Simulation summary

revPBE predicts that N substituting for C in HfZrC2 [R-3m] (1 in 14) (remark: doubtful: it includes the strain energy of another functional's geometry) has a ΔE_sub of -2.09 eV.
MACE-MPA-0 (machine-learned potential) predicts that B substituting for Si in GeSiN2O [P21] (1 in 6) has a ΔE_sub of 1.63 eV.
LDA predicts that Zn(Ga) in ordered In1.5Ga0.5O3 [R3] (on 1 of 4 sublattice sites) (remark: doubtful: it includes the strain energy of another functional's geometry) has a ΔE_sub of 3.07 eV.
r2SCAN+D3(BJ) gives Y substituting for Sc (site 4 of 4) in Sc7InN8 [C2/m] (1 in 21) a ΔE_sub of 0.86 eV.
PBE predicts that Zr(Sc) in scandium tantalum boride ScTaB4 [Pmmm] (on 1 of 4 sublattice sites) has a ΔE_sub of 0.12 eV.
PBEsol gives Mn(Ni) in cobalt nickel silicide CoNiSi4 [R-3m] (on 1 of 4 sublattice sites) a ΔE_sub of 0.95 eV.
SCAN predicts that Al(Mg) (next to 1 S and 3 Se) in Mg3SSeTe [P3m1] (on 1 of 12 sublattice sites) (remark: doubtful: it includes the strain energy of another functional's geometry) has a ΔE_sub of 2.64 eV.
PBEsol gives Au(Ag) in AgCuAl2 intermetallic [P4mm] (on 1 of 8 sublattice sites) a ΔE_sub of -0.48 eV.
LDA predicts that S(N) in spinel Ge3N4 (on 1 of 16 sublattice sites) (remark: doubtful: it includes the strain energy of another functional's geometry) has a ΔE_sub of 2.67 eV.
PBEsol predicts that Zn(Ga) (site 2 of 4) in ordered In0.2Ga0.8Sb [Cm] (on 1 of 12 sublattice sites) has a ΔE_sub of 0.32 eV.
PET-MAD-S 1.6 (machine-learned potential) gives Y(Sr) in strontium copper arsenide SrCu4As2 [R-3m] (on 1 of 4 sublattice sites) a ΔE_sub of -0.20 eV.
PBE+D3(BJ) predicts that As(P) (next to 4 In) in In3Al3P2Sb4 [P3m1] (on 1 of 6 sublattice sites) (remark: doubtful: it includes the strain energy of another functional's geometry) has a ΔE_sub of -0.04 eV.
LDA gives N(O) in osmium oxide OsO3 [Pm-3m] (on 1 of 24 sublattice sites) (remark: doubtful: it includes the strain energy of another functional's geometry) a ΔE_sub of 2.33 eV.
PBEsol gives Au substituting for Co in CoNi3Al4 [P4/mmm] (1 in 4) a ΔE_sub of 0.99 eV.
PBE predicts that Ge(As) (site 2 of 3) in ordered In0.5Ga0.5P0.5As0.5 [Pm] (on 1 of 6 sublattice sites) has a ΔE_sub of 1.08 eV.
MACE-MPA-0 (machine-learned potential) gives In(Ge) in W2MoGeSi5 [P1] (on 1 of 4 sublattice sites) a ΔE_sub of 2.00 eV.
r2SCAN gives Mg(Cd) in CdGeP2 chalcopyrite (on 1 of 8 sublattice sites) a ΔE_sub of -0.97 eV.
revPBE predicts that Mg(Al) in zinc-blende AlAs (on 1 of 16 sublattice sites) (remark: doubtful: it includes the strain energy of another functional's geometry) has a ΔE_sub of 0.78 eV.
MACE-MPA-0 (machine-learned potential) predicts that Pb(Ni) in melonite (NiTe2) (on 1 of 9 sublattice sites) has a ΔE_sub of 1.49 eV.
PBEsol predicts that O(C) (site 1 of 5) in Hf3Ta3BC5 [P1] (on 1 of 15 sublattice sites) (remark: doubtful) has a ΔE_sub of -2.82 eV.
PBEsol gives Bi(Sn) in cadmium tin oxide CdSnO3 [R32] (on 1 of 6 sublattice sites) a ΔE_sub of 2.14 eV.
PBE predicts that K(Na) in sodium lutetium sulfide NaLuS2 [R-3m] (on 1 of 7 sublattice sites) has a ΔE_sub of 0.12 eV.
PET-OMat-S (machine-learned potential) predicts that Li(Pd) (site 1 of 3) in Pd5Ni intermetallic [P-3m1] (on 1 of 20 sublattice sites) has a ΔE_sub of -1.20 eV.
rev-vdW-DF2 gives P(S) in Nb2CS2 [R-3m] (on 1 of 14 sublattice sites) a ΔE_sub of 1.64 eV.